First-principles data

r²SCAN+rVV10//rev-vdW-DF2 run on HCHO on C6H6/Mo(110) at a precoverage of 1.7 C6H6/nm², 1.75 nm² surface supercell (remark: the same calculation in rev-vdW-DF2 missed its lab check on clean surfaces) finished: adsorption energy (negative values indicate binding) = -2.68 eV
PBEsol run on Si0.5Ge0.5(100) dimer row with OH on Si and H on Ge in every dimer, alternating side to side, band of the symmetric Hf-N stretch of N bonded to two C and Hf (mixed with the rock of CH3 bonded to N; symmetric N-C stretch of CH3 bonded to N; one mode per cell) at the reacting site after the step O-H* + Hf(NMe2)4 → O-Hf(NMe2)3* + HNMe2, 1.2 nm² supercell (remark: one random arrangement of the alloy; the product may have lower forms) finished: average bond length for the stretching mode = 2.024 Å
DD-r²SCAN + one-dimensional multiphonon theory with HSE06 coupling run on beta-Ga2O3 (C2/m), Zn on Ga's site next to interstitial H, on the Ga site with 4 O neighbours at a mean 1.84 Å, net spin 1 μB at charge +1 and 0 μB at charge 0 (remark: the host also self-traps holes; from an extrapolated curve; such values missed their lab check badly, and real capture can be far faster) finished: direct multiphonon hole capture cross-section at 300 K, charge state 0 = 6.6e-15 cm²
B3LYP-D4/C-PCM run on the aqueous oxidation of the In-P bond of In(OH)2(H2O)-PH2 (a cluster model of InP) by Cl2, 3 further explicit waters, etchant at 1 mol/L, multistep oxidation (remark: this method missed its lab check; a lower path may exist; the metal has fewer neighbors than in many solids, so may react far more easily than its film; the metal may hold too few waters; ωB97M-V's barriers on metals are below measured ones) finished: ΔG(lower → upper point) at T = 25 °C using the barrier-determining pair from ωB97M-V = 6.4 kJ mol⁻¹
PBEsol (partly with r²SCAN force constants) + T-matrix and Boltzmann transport run on wurtzite ZnO (P63mc), Rh on Zn's site, neutral, 3 unpaired electrons, 1e20 defects/cm³ (remark: the same calculation in r2SCAN missed its lab check; leaves out scattering by the defect's spin or reorientation) finished: in-plane (⊥ c) lattice thermal conductivity at 300 K = 27.1 W/(m·K), κph(300 K) along c = 31.4 W/(m·K)
r2SCAN run on orthorhombic hafnia (HfO2) (#29), complex of an oxygen self-interstitial and an oxygen self-interstitial, charge +2, at a 3-fold site of O, C1 symmetry, atom: the O with the 2nd shortest nearest-neighbour distance of the defect's 3, with 1 O and 2 Hf as neighbours finished: ωE (stiffest axis, all other atoms clamped) = 701 cm-1, Einstein-oscillator wavenumber ν̃_E for one atom vibrating along its second-stiffest axis in an otherwise rigid lattice = 666 cm-1, Einstein wavenumber along the softest principal axis (all other atoms fixed) = 317 cm-1
HSE06 ΔSCF on r²SCAN geometries run on indium zinc oxide (amorphous, 1 In per 3 Zn), O atom (neighbours Zn at 1.95 Å (which has 4 O), Zn at 2.14 Å (5 O), In at 2.24 Å (5 O), In at 2.27 Å (6 O)), quenched structure 6, no defects (remark: not checked against measurements; a learned potential made the glass) finished: O 1s core-level binding energy shift relative to the O average in the defect-free film = -0.01 eV
LAK on r²SCAN geometries run on In2O3 (Ia-3) doped with sulfur to 9.5×10²⁰ cm⁻³ (2.08% of the oxygen sites), periodic neutral impurities, r2SCAN lattice of the undoped host, spin-orbit coupling neglected (remark: not checked against measurements) finished: EV(doped) − EV(undoped) with the host cores aligned = -0.020 eV, valence-band-edge spectral weight after doping = 91 %, proportion of the VBM wavefunction residing on S = 6.9 %, ΔE_CBM (doped minus undoped, host cores aligned) = 0.091 eV, conduction-band-edge spectral weight after doping = 97 %, S character of the CBM = 1.1 %